The Ti-H pair (Ti_Si–H_i) in 4H-silicon carbide (#186) (4H polytype, charge 0, spin 1/2, on the quasi-cubic site of Si, about Cs symmetry, nucleus: C with 3 Si at 1.84 Å and 1 Ti at 2.09 Å, 2.09 Å from the atom with the most spin) was studied in r2SCAN on HSE06 geometries (remark: this charge is never the stable one; in a test radical the isotropic part was over 25% off the all-electron value), where its ¹³C Fermi contact term a equals -5.05 MHz and its b(¹³C) (where A∥ = a + 2b) equals 2.55 MHz.